HSE06 on r2SCAN geometries gives an O atom (bonded to 2 In, 1 Ga and 1 Zn; to 1 In, 1 Ga and 1 Zn without the defect; 2.70 Å from the defect) at interstitial H (charge -1; as H on metal; nearest metals In at 1.8 Å, In at 1.9 Å, In at 2.6 Å, Zn at 3.2 Å and In at 3.6 Å) in amorphous InGaZnO4 (cooled at 270 K/ps) (remark: such values missed their lab check; a learned potential made the glass; usually not the lowest form at this charge; the sign means little, as η is near 1) a quadrupole coupling C_Q of ¹⁷O of 1.81 MHz.